First-principles data

| compound | symmetry | system | functional | remark | result |
|---|---|---|---|---|---|
| AlN | P63mc | Ca on Al's site at the threading edge (a-type) dislocation, Burgers vector 1/3⟨11-20⟩, line along [0001], glide plane (1-100), core structure: 4 ring, one defect per 10.0 Å of line | r²SCAN | this method missed its lab check in Si; the clean core has a lower form, which was corrected for | binding energy to the dislocation in charge state -1 (positive = attractive) 3.66 eV; binding energy to the dislocation in charge state 0 (positive = attractive) 3.80 eV |
| gallium arsenide | F-43m, No. 216 | Ni interstitial at the Ga core of the perfect 60° dislocation, Burgers vector 1/2⟨110⟩, line along ⟨110⟩, glide plane (111), core structure: glide set, with a 5/7 ring and a single period, one defect per 16.0 Å of line | r²SCAN | this method missed its lab check in Si | binding energy to the dislocation (positive = attractive) at a Fermi level 0.16 eV above the VBM 0.84 eV; binding energy to the dislocation (positive = attractive) at a Fermi level 0.72 eV above the VBM 0.85 eV |
| silicon | Fd-3m, No. 227 | Tl dopant on the Si lattice site at the Shockley partial with 90° between its line and Burgers vector, Burgers vector 1/6⟨112⟩, line along ⟨110⟩, glide plane (111), core structure: glide set, with the single-period reconstruction, one defect per 15.4 Å of line | HSE06 on r2SCAN geometries | the same calculation in r2SCAN missed its lab check | binding energy to the dislocation in charge state -1 (positive = attractive) 0.76 eV; binding energy to the dislocation in charge state +1 (positive = attractive) 1.08 eV; binding energy to the dislocation in charge state 0 (positive = attractive) 0.80 eV |
| tantalum | Im-3m, No. 229 | Hf substituting for Ta at a ⟨100⟩ edge dislocation, Burgers vector ⟨100⟩, line along ⟨011⟩, glide plane (011), one defect per 9.3 Å of line | RPBE on PBEsol geometries | the same calculation in r2SCAN missed its lab check | defect–dislocation binding energy, positive for attraction 1.04 eV |
| silicon carbide | F-43m, No. 216 | B_Si at the C core of the 90° Shockley partial dislocation, Burgers vector 1/6⟨112⟩, line along ⟨110⟩, glide plane (111), core structure: glide set, with the double-period reconstruction, one defect per 12.3 Å of line | r²SCAN | this method missed its lab check in Si | defect–dislocation interaction energy at E_F = E_g/2 above the VBM, attraction counted as positive, charge 0 at the core and -1 in bulk 0.72 eV; binding energy to the dislocation in charge state +1 (positive = attractive) 2.01 eV; binding energy to the dislocation in charge state 0 (positive = attractive) 1.46 eV; binding energy to the dislocation in charge state -1 (positive = attractive) 0.54 eV |
| indium phosphide | F-43m, No. 216 | vacant P site at the P-core Lomer edge dislocation, Burgers vector 1/2⟨110⟩, line along ⟨110⟩, glide plane (001), core structure: 5/7 ring, one defect per 16.7 Å of line | r²SCAN | this method missed its lab check in Si; includes the potential of a charged line, which depends on the cell; the crystal between the cell's cores is strongly sheared | binding energy to the dislocation in charge state +1 (positive = attractive) 1.22 eV |
| gold | Fm-3m, No. 225 | hydrogen interstitial at the 60-degree dislocation with a 1/2⟨110⟩ Burgers vector, Burgers vector 1/2⟨110⟩, line along ⟨110⟩, glide plane (111), one defect per 8.7 Å of line | GGA-PBEsol | the same calculation in r2SCAN missed its lab check in other metals | defect–dislocation binding energy, positive for attraction 0.19 eV |
| germanium | Fd-3m, No. 227 | Ag dopant on the Ge lattice site at the Shockley partial with 90° between its line and Burgers vector, Burgers vector 1/6⟨112⟩, line along ⟨110⟩, glide plane (111), core structure: glide set, with the double-period reconstruction, one defect per 16.1 Å of line | r²SCAN | this method missed its lab check in Si | binding energy to the dislocation (positive = attractive) at a Fermi level 0.02 eV above the VBM 1.17 eV; binding energy to the dislocation (positive = attractive) at a Fermi level 0.24 eV above the VBM 1.30 eV |
| gallium phosphide | F-43m, No. 216 | Ni interstitial at the P core of the perfect 60° dislocation, Burgers vector 1/2⟨110⟩, line along ⟨110⟩, glide plane (111), core structure: glide set, with a 5/7 ring and a single period, one defect per 15.4 Å of line | r²SCAN | this method missed its lab check in Si | binding energy to the dislocation (positive = attractive) at a Fermi level 0.38 eV above the VBM 1.69 eV; binding energy to the dislocation (positive = attractive) at a Fermi level 1.11 eV above the VBM 1.37 eV |
| GaN | P63mc | interstitial Ni at the perfect basal screw dislocation, Burgers vector 1/3⟨11-20⟩, line along ⟨11-20⟩, core structure: shuffle set, in the middle of a six-membered ring, one defect per 12.7 Å of line | r²SCAN | this method missed its lab check in Si | binding energy to the dislocation (positive = attractive) at a Fermi level 0.16 eV above the VBM 2.06 eV; binding energy to the dislocation (positive = attractive) at a Fermi level 2.15 eV above the VBM 2.48 eV |
| platinum | Fm-3m, No. 225 | In solute substituting for Pt at the 60° dislocation with Burgers vector 1/2⟨110⟩, Burgers vector 1/2⟨110⟩, line along ⟨110⟩, glide plane (111), one defect per 8.3 Å of line | RPBE on PBEsol geometries | the same calculation in r2SCAN missed its lab check in other metals | defect–dislocation binding energy, positive for attraction 0.39 eV |
| zirconium | P63/mmc, No. 194 | Mg_Zr at the prismatic ⟨a⟩ edge dislocation, Burgers vector 1/3⟨11-20⟩, line along [0001], glide plane (1-100), one defect per 10.2 Å of line | GGA-PBEsol | the same calculation in r2SCAN missed its lab check in other metals | defect–dislocation binding energy, positive for attraction 0.04 eV |
| ZnO | P63mc | Sn on Zn's site at the threading edge (a-type) dislocation, Burgers vector 1/3⟨11-20⟩, line along [0001], glide plane (1-100), core structure: 8 ring, one defect per 10.4 Å of line | HSE06 on r2SCAN geometries | the same calculation in r2SCAN missed its lab check in Si | binding energy to the dislocation in charge state +2 (positive = attractive) 1.14 eV |
| boron arsenide | F-43m, No. 216 | interstitial lithium at the 30° Shockley partial with an arsenic core, Burgers vector 1/6⟨112⟩, line along ⟨110⟩, glide plane (111), core structure: glide set, with its core atoms paired along the line, one defect per 13.5 Å of line | HSE06 on r2SCAN geometries | the same calculation in r2SCAN missed its lab check in Si; the core shifts or is rebuilt, so it depends on the defects' spacing; includes the potential of a charged line, which depends on the cell | binding energy to the dislocation (positive = attractive) at a Fermi level 0.12 eV above the VBM 0.15 eV; binding energy to the dislocation (positive = attractive) at a Fermi level 1.16 eV above the VBM 1.41 eV |
| niobium | Im-3m, No. 229 | substitutional P (Nb site) at the 1/2⟨111⟩ dislocation of edge character, Burgers vector 1/2⟨111⟩, line along ⟨112⟩, glide plane (110), one defect per 8.0 Å of line | r2SCAN on PBEsol geometries | this method missed its lab check in other metals | defect–dislocation binding energy, positive for attraction 1.17 eV |
| W | Im-3m | V on W's site at the 1/2⟨111⟩ edge dislocation, Burgers vector 1/2⟨111⟩, line along ⟨112⟩, glide plane (110), one defect per 7.7 Å of line | r2SCAN on PBEsol geometries | this method missed its lab check | defect–dislocation binding energy, positive for attraction 0.46 eV |